Simulation summary

formula & space group & system & method & C$_Q$(⁶⁷Zn) [MHz] & quadrupole asymmetry parameter & spin-up minus spin-down electron count in the atom's Voronoi cell [electrons] & s-projected spin magnetization within the atom's PAW sphere [electrons] & spin-up minus spin-down p occupation in the atom's PAW sphere [electrons] & d-orbital spin population in the atom's PAW sphere [electrons] \\
\hline
wurtzite ZnO & #186 & Na$_{\mathrm{Zn}}$–Li$_{\mathrm{Zn}}$ complex, charge -1, spin 1/2, about C1 symmetry, nucleus: Zn with 4 O at 1.94 to 2.01 Å, 2.01 Å from the atom with the most spin & DFT-HSE06 & 15.3 & 0.38 & 0.007 & -0.004 & -0.007 & 0.018 \\